Relaxed structures from a DFT study of Mn on B's site at the P core of the 30° Shockley partial in BP (F-43m)

They can include metastable forms and reference structures, such as a clean host or a free molecule. Learned potentials proposed many of the starting structures, and made any amorphous part.

The defect in the dipole's cell (B287MnP288, charge -3, net moment 3 μB), relaxed in r2SCAN:
576
Lattice="17.1489 -15.7539 0.7958 16.2748 15.7539 -0.6512 0 0 12.8304" pbc="T T T"
P 10.019 7.551 -0.246
B 11.885 8.199 -0.155
B 23.001 8.2 -0.204
B 13.817 2.942 -0.055
P 13.772 4.907 -0.106
P 19.339 4.912 -0.086
B 15.625 5.56 -0.085
B 21.176 5.576 -0.129
P 15.609 7.524 -0.095
P 21.161 7.532 -0.139
B 17.461 8.174 -0.091
P 17.468 10.136 -0.067
P 11.899 10.17 -0.134
B 13.77 10.81 -0.073
B 19.313 10.786 -0.087
P 17.547 2.29 -0.019
B 19.381 2.951 -0.043
P 19.335 12.744 -0.026
P 13.814 12.775 -0.006
B 15.683 13.43 0.022
P 10.288 -0.363 0.086
B 12.104 0.313 0.055
B 10.365 -2.33 0.201
B 21.47 -2.28 0.211
B 8.574 -4.981 0.342
P 8.557 -3.039 0.302
P 23.421 -5.549 0.363
P 25.294 -2.86 0.408
P 6.724 -5.612 0.457
B 25.291 -4.864 0.45
B 4.884 -2.349 0.593
B 27.21 -2.253 0.732
P 4.822 -0.39 0.933
P 32.946 -0.336 0.947
B 3.088 0.337 0.854
B 31.137 0.334 0.981
P 3.371 2.307 0.988
P 27.365 -0.284 1.093
B 5.279 3 1.088
P 5.303 4.944 1.141
B 27.602 3.022 1.23
P 27.624 4.963 1.255
B 7.198 5.557 1.261
B 9.074 8.216 1.325
P 9.133 2.248 1.413
P 25.771 2.394 1.41
P 10.964 4.904 1.421
B 23.939 5.612 1.368
P 23.928 7.554 1.371
P 7.49 -0.467 1.511
B 10.995 2.929 1.483
B 22.144 2.97 1.502
P 16.562 4.906 1.528
P 22.109 4.929 1.462
B 12.826 5.562 1.48
B 18.407 5.562 1.518
P 12.816 7.533 1.465
P 18.39 7.522 1.508
B 14.678 8.182 1.506
B 20.234 8.178 1.479
P 14.691 10.149 1.531
P 20.235 10.133 1.497
B 16.55 10.8 1.549
B 9.279 0.284 1.633
B 20.407 0.334 1.639
P 14.763 2.287 1.572
P 20.32 2.298 1.561
B 16.607 2.944 1.572
P 16.587 12.767 1.613
B 18.435 13.43 1.608
P 13.025 -0.337 1.681
P 18.577 -0.328 1.667
P 24.077 -0.275 1.666
B 14.857 0.322 1.662
P 14.968 -13.435 1.761
B 16.824 -12.774 1.76
P 16.872 -10.81 1.813
B 18.733 -10.155 1.836
B 15.04 -7.53 1.84
P 15.022 -5.57 1.824
B 16.868 -4.914 1.817
P 11.278 -2.969 1.813
P 16.823 -2.95 1.768
B 13.108 -2.303 1.765
B 18.667 -2.293 1.768
B 13.19 -10.14 1.853
P 13.194 -8.185 1.865
P 18.749 -8.189 1.852
B 9.501 -7.553 1.947
B 20.612 -7.533 1.897
P 9.486 -5.604 1.939
P 20.603 -5.564 1.873
B 11.32 -4.93 1.861
B 22.464 -4.9 1.931
P 22.432 -2.928 1.863
B 7.613 -2.372 1.906
B 24.283 -2.232 1.922
P 24.358 -8.209 2.034
B 25.763 0.535 1.987
P 26.235 -5.548 2.099
B 5.801 -4.973 2.092
P 5.8 -3.026 2.125
B 28.117 -4.92 2.255
P 28.154 -2.948 2.325
B 30.053 -2.314 2.402
P 2.205 -0.333 2.423
B 5.939 0.304 2.436
B 0.403 0.331 2.457
P 30.237 -0.334 2.571
B 28.461 0.336 2.642
P 6.192 2.265 2.679
P 28.515 2.329 2.778
B 8.123 2.865 2.942
P 8.132 4.866 2.907
B 26.702 5.622 2.876
B 24.842 3.117 2.975
P 24.844 5.018 2.967
B 10.006 5.548 2.993
P 10.007 7.537 2.963
B 23.006 8.186 3.004
P 11.957 2.275 3.127
P 23.059 2.336 3.11
P 13.769 4.906 3.102
P 19.342 4.91 3.121
B 15.624 5.56 3.123
B 21.181 5.573 3.078
P 15.61 7.525 3.112
P 21.163 7.528 3.068
B 11.877 8.19 3.055
B 17.464 8.179 3.117
P 17.473 10.144 3.14
P 11.892 10.167 3.077
B 13.765 10.807 3.139
B 19.324 10.799 3.121
B 23.092 0.356 3.215
P 17.55 2.289 3.187
B 13.81 2.939 3.153
B 19.386 2.948 3.163
P 13.807 12.775 3.208
P 19.356 12.767 3.177
B 15.676 13.43 3.237
P 10.209 -0.356 3.284
P 15.802 -0.331 3.276
P 21.307 -0.315 3.277
B 12.054 0.309 3.258
B 17.637 0.325 3.262
P 17.723 -13.439 3.358
B 14.075 -12.763 3.391
B 19.601 -12.774 3.386
P 14.106 -10.803 3.438
P 19.654 -10.809 3.446
B 15.955 -10.15 3.425
P 15.966 -8.187 3.441
P 17.805 -5.569 3.432
B 14.089 -4.916 3.423
P 14.043 -2.954 3.374
P 19.614 -2.948 3.398
B 10.335 -2.319 3.409
B 15.881 -2.296 3.356
B 21.46 -2.279 3.421
B 21.526 -10.144 3.517
P 10.427 -8.19 3.533
P 21.545 -8.18 3.526
B 12.269 -7.531 3.476
B 17.819 -7.533 3.45
P 12.249 -5.576 3.459
B 19.657 -4.912 3.456
P 8.516 -2.99 3.522
B 23.42 -7.536 3.606
P 23.423 -5.549 3.571
B 8.558 -4.951 3.554
P 25.305 -2.873 3.61
P 6.723 -5.618 3.665
B 25.296 -4.869 3.656
B 4.928 -2.334 3.792
B 27.233 -2.265 3.922
B 25.797 0.532 3.873
P 5.032 -0.352 3.999
B 3.205 0.322 4.012
P 27.473 -0.297 4.193
P 32.919 -0.335 4.187
B 31.106 0.333 4.224
P 3.371 2.302 4.185
B 5.27 2.949 4.272
P 5.308 4.92 4.33
B 27.617 3.027 4.405
P 27.629 4.965 4.448
P 25.794 2.39 4.474
B 7.192 5.547 4.469
B 9.07 8.212 4.535
P 9.119 2.226 4.628
P 10.959 4.892 4.63
B 23.938 5.611 4.601
P 23.928 7.551 4.595
B 10.986 2.918 4.691
B 22.14 2.97 4.719
P 16.562 4.906 4.734
P 22.108 4.929 4.677
B 12.822 5.557 4.687
B 18.407 5.561 4.724
P 12.814 7.528 4.672
P 18.39 7.522 4.715
B 14.678 8.179 4.713
B 20.234 8.176 4.684
P 14.693 10.147 4.738
P 20.236 10.132 4.705
P 24.18 -0.268 4.762
P 14.762 2.285 4.776
P 20.317 2.298 4.776
B 16.606 2.942 4.777
B 16.554 10.8 4.756
P 16.595 12.766 4.818
B 18.452 13.425 4.812
P 13.014 -0.339 4.877
P 18.571 -0.329 4.886
B 9.279 0.283 4.887
B 14.851 0.321 4.859
B 20.393 0.333 4.866
P 14.961 -13.435 4.978
B 16.82 -12.772 4.976
P 16.869 -10.808 5.025
B 18.731 -10.153 5.048
B 15.04 -7.53 5.046
P 15.023 -5.57 5.028
B 16.868 -4.914 5.024
P 11.272 -2.968 5.014
P 16.823 -2.951 4.973
B 13.104 -2.304 4.967
B 18.665 -2.293 4.977
B 13.193 -10.139 5.055
P 13.196 -8.185 5.068
P 18.749 -8.185 5.063
B 20.611 -7.525 5.109
P 9.485 -5.605 5.141
P 20.605 -5.557 5.084
B 11.318 -4.93 5.066
B 22.469 -4.895 5.138
P 22.442 -2.919 5.067
B 24.306 -2.224 5.113
P 24.355 -8.215 5.242
B 9.501 -7.554 5.152
B 7.628 -2.411 5.191
P 26.231 -5.549 5.309
B 5.801 -4.978 5.3
P 5.809 -3.032 5.343
B 28.11 -4.917 5.467
P 28.142 -2.94 5.541
P 7.654 -0.525 5.531
B 30.035 -2.309 5.617
P 2.282 -0.34 5.602
B 0.465 0.328 5.639
B 5.935 0.3 5.608
P 30.145 -0.324 5.808
B 28.306 0.361 5.881
P 6.193 2.254 5.881
P 28.468 2.338 5.991
P 8.13 4.859 6.118
B 26.712 5.599 6.076
B 8.125 2.857 6.153
B 24.904 2.961 6.174
P 24.877 4.932 6.168
B 10.004 5.543 6.201
P 10.006 7.533 6.17
B 23.001 8.19 6.209
P 11.964 2.267 6.335
P 23.084 2.315 6.311
P 13.77 4.904 6.309
P 19.339 4.911 6.328
B 15.625 5.559 6.33
B 21.176 5.573 6.285
P 15.61 7.524 6.32
P 21.161 7.527 6.275
B 11.877 8.186 6.26
B 17.463 8.177 6.324
P 17.472 10.141 6.349
P 11.894 10.163 6.281
B 13.768 10.806 6.342
B 19.323 10.792 6.33
B 23.226 0.36 6.397
P 17.548 2.289 6.393
B 13.814 2.938 6.359
B 19.381 2.95 6.37
P 13.813 12.773 6.408
P 19.354 12.758 6.389
B 15.684 13.429 6.436
P 10.263 -0.358 6.515
P 15.805 -0.333 6.475
P 21.377 -0.317 6.465
B 12.1 0.302 6.48
B 17.63 0.324 6.465
P 17.737 -13.44 6.562
B 14.053 -12.768 6.603
B 19.61 -12.782 6.595
P 14.097 -10.805 6.647
B 15.951 -10.151 6.635
P 15.963 -8.187 6.649
P 17.805 -5.567 6.64
B 14.091 -4.921 6.627
P 14.048 -2.959 6.575
P 19.618 -2.943 6.604
B 10.349 -2.332 6.624
B 15.883 -2.298 6.559
B 21.47 -2.279 6.625
P 19.658 -10.816 6.652
B 21.533 -10.169 6.719
P 10.43 -8.211 6.732
P 21.548 -8.193 6.728
B 12.27 -7.541 6.68
B 17.818 -7.532 6.659
P 12.253 -5.584 6.661
B 19.658 -4.907 6.664
B 23.419 -7.539 6.813
P 23.42 -5.55 6.779
B 8.579 -5 6.779
P 8.549 -3.065 6.754
P 25.292 -2.861 6.824
P 6.727 -5.628 6.872
B 25.29 -4.864 6.866
B 4.927 -2.349 6.994
B 27.208 -2.253 7.148
P 5.01 -0.361 7.175
B 3.201 0.315 7.236
P 32.955 -0.337 7.363
B 31.141 0.334 7.398
P 3.376 2.296 7.401
P 27.362 -0.283 7.51
B 5.279 2.935 7.488
P 5.311 4.91 7.541
B 27.601 3.023 7.644
P 27.623 4.964 7.667
B 7.194 5.544 7.678
B 9.071 8.21 7.74
P 9.13 2.218 7.843
P 25.769 2.395 7.825
P 10.961 4.89 7.837
B 23.939 5.605 7.782
P 23.931 7.543 7.782
B 10.997 2.914 7.897
B 22.143 2.967 7.916
P 16.564 4.906 7.942
P 22.109 4.926 7.876
B 12.824 5.556 7.894
B 18.408 5.56 7.932
P 12.814 7.528 7.879
P 18.389 7.519 7.923
B 14.678 8.18 7.92
B 20.233 8.17 7.893
P 14.69 10.148 7.945
P 20.234 10.122 7.913
P 14.772 2.286 7.982
P 20.319 2.297 7.975
B 16.612 2.944 7.985
B 16.551 10.799 7.963
P 16.591 12.766 8.025
B 18.445 13.421 8.02
P 13.076 -0.341 8.074
P 18.577 -0.328 8.079
P 24.075 -0.274 8.082
B 9.341 0.269 8.13
B 14.888 0.321 8.064
B 20.406 0.333 8.052
P 14.97 -13.435 8.178
B 16.828 -12.774 8.179
P 16.873 -10.81 8.23
P 15.023 -5.57 8.236
B 16.868 -4.914 8.231
P 11.3 -2.984 8.216
P 16.824 -2.95 8.179
B 13.126 -2.309 8.172
B 18.667 -2.292 8.182
B 18.735 -10.159 8.255
B 13.19 -10.14 8.267
P 13.194 -8.186 8.277
P 18.75 -8.19 8.27
B 15.039 -7.53 8.254
B 20.611 -7.533 8.313
P 9.51 -5.66 8.341
P 20.602 -5.563 8.289
B 11.332 -4.947 8.27
B 22.463 -4.9 8.347
P 22.43 -2.928 8.278
B 24.282 -2.232 8.337
P 24.355 -8.217 8.449
B 9.514 -7.589 8.352
B 7.648 -2.484 8.398
B 25.761 0.535 8.403
P 26.233 -5.552 8.513
B 5.803 -5 8.501
P 5.808 -3.065 8.543
B 28.116 -4.922 8.669
P 28.153 -2.949 8.739
P 7.677 -0.58 8.718
B 30.053 -2.314 8.816
P 2.273 -0.346 8.824
B 5.939 0.264 8.787
B 0.45 0.325 8.851
P 30.237 -0.334 8.984
B 28.461 0.337 9.056
P 6.205 2.23 9.106
P 28.514 2.332 9.194
P 8.134 4.861 9.325
B 26.704 5.614 9.293
B 8.135 2.857 9.364
B 24.841 3.116 9.391
P 24.844 5.016 9.383
B 10.008 5.546 9.407
P 10.007 7.536 9.377
B 23.007 8.171 9.418
P 11.983 2.276 9.538
P 23.058 2.335 9.526
P 13.776 4.908 9.516
P 19.342 4.908 9.536
B 15.627 5.561 9.537
B 21.181 5.568 9.493
P 15.611 7.524 9.527
P 21.162 7.522 9.484
B 11.878 8.189 9.469
B 17.462 8.175 9.531
P 11.893 10.167 9.491
B 19.316 10.784 9.536
B 23.09 0.356 9.631
P 17.552 2.289 9.602
B 13.826 2.944 9.565
B 19.386 2.947 9.578
P 17.469 10.136 9.555
B 13.766 10.807 9.552
P 19.347 12.742 9.59
P 13.809 12.775 9.62
B 15.679 13.429 9.648
P 10.404 -0.36 9.693
P 15.814 -0.332 9.691
P 21.304 -0.316 9.693
B 12.181 0.313 9.655
B 17.644 0.325 9.678
P 17.737 -13.444 9.772
B 14.075 -12.762 9.806
B 19.618 -12.791 9.813
B 15.955 -10.149 9.841
P 17.804 -5.568 9.847
B 14.095 -4.919 9.838
P 14.054 -2.958 9.788
P 19.613 -2.948 9.813
B 10.386 -2.35 9.82
B 15.888 -2.297 9.771
B 21.458 -2.279 9.836
P 14.105 -10.802 9.853
P 19.661 -10.821 9.862
B 21.534 -10.167 9.926
P 10.433 -8.204 9.95
P 15.965 -8.186 9.857
P 21.549 -8.193 9.933
B 12.272 -7.537 9.891
B 17.818 -7.533 9.866
P 12.257 -5.583 9.874
B 19.656 -4.912 9.871
P 8.598 -3.158 9.93
B 23.42 -7.538 10.019
P 23.422 -5.551 9.984
B 8.6 -5.064 9.958
P 25.305 -2.873 10.024
P 6.731 -5.639 10.079
B 25.295 -4.869 10.07
B 4.908 -2.384 10.167
B 27.233 -2.265 10.337
B 25.796 0.532 10.289
P 5.038 -0.428 10.39
B 3.232 0.299 10.446
P 27.473 -0.297 10.607
P 32.937 -0.338 10.587
B 31.118 0.333 10.627
P 3.398 2.283 10.617
B 5.295 2.931 10.713
P 5.316 4.908 10.745
B 27.616 3.028 10.822
P 25.794 2.39 10.891
P 27.628 4.965 10.868
B 7.2 5.553 10.885
B 9.073 8.216 10.948
P 7.843 -0.601 10.998
P 9.153 2.233 11.047
P 10.97 4.904 11.043
B 23.938 5.609 11.019
P 23.929 7.549 11.014
B 11.007 2.932 11.099
B 22.139 2.97 11.136
P 16.564 4.907 11.15
P 22.107 4.928 11.094
B 12.83 5.563 11.1
B 18.409 5.562 11.139
P 12.819 7.533 11.086
P 18.39 7.522 11.13
B 14.68 8.181 11.127
B 20.236 8.177 11.1
P 20.238 10.133 11.119
P 24.179 -0.269 11.178
B 9.489 0.281 11.248
P 14.77 2.287 11.194
P 20.316 2.298 11.193
B 16.611 2.944 11.194
P 14.693 10.147 11.152
B 16.551 10.797 11.17
P 16.593 12.764 11.231
B 18.446 13.419 11.226
P 13.058 -0.34 11.301
P 18.569 -0.329 11.306
B 14.879 0.322 11.284
B 20.391 0.333 11.284
P 14.964 -13.436 11.39
B 16.825 -12.776 11.389
P 16.872 -10.81 11.438
P 15.023 -5.57 11.447
B 16.868 -4.914 11.441
P 11.298 -2.981 11.433
P 16.823 -2.951 11.391
B 13.124 -2.307 11.386
B 18.665 -2.293 11.394
B 18.734 -10.157 11.461
B 13.193 -10.138 11.472
P 13.196 -8.185 11.487
P 18.75 -8.189 11.476
B 15.04 -7.53 11.463
B 20.613 -7.532 11.519
P 20.606 -5.561 11.496
B 11.33 -4.943 11.484
P 22.442 -2.92 11.481
B 7.697 -2.479 11.499
B 24.306 -2.224 11.528
B 9.51 -7.576 11.577
P 9.503 -5.641 11.565
B 22.469 -4.896 11.552
P 24.357 -8.213 11.655
P 26.232 -5.547 11.723
B 5.808 -4.972 11.711
P 5.819 -3.017 11.738
B 28.112 -4.915 11.882
P 28.144 -2.939 11.955
B 30.038 -2.308 12.03
P 2.268 -0.346 12.02
B 0.457 0.325 12.047
P 30.152 -0.324 12.217
Mn 6.31 0.131 12.292
B 28.31 0.36 12.292
P 28.47 2.337 12.405
P 6.264 2.377 12.369
P 8.166 4.899 12.529
B 26.711 5.602 12.501
B 8.172 2.93 12.572
B 24.904 2.962 12.591
P 24.877 4.934 12.587
B 10.024 5.577 12.614
P 23.084 2.315 12.728
B 23.226 0.36 12.813
P 11.967 2.278 12.75
P 15.801 -0.332 12.906
P 21.377 -0.317 12.882
B 17.628 0.325 12.89
P 17.739 -13.443 12.975
B 14.053 -12.769 13.016
B 19.613 -12.785 13.01
B 15.951 -10.152 13.049
B 14.091 -4.919 13.048
P 14.047 -2.957 13.001
P 19.619 -2.945 13.019
B 15.883 -2.297 12.982
P 14.098 -10.805 13.062
P 19.66 -10.817 13.065
B 21.534 -10.168 13.132
P 15.964 -8.188 13.065
P 21.549 -8.193 13.14
B 12.269 -7.539 13.101
B 17.818 -7.533 13.073
P 12.252 -5.582 13.086
P 17.805 -5.568 13.055
B 19.659 -4.91 13.078
P 10.429 -8.207 13.162
B 23.421 -7.538 13.227
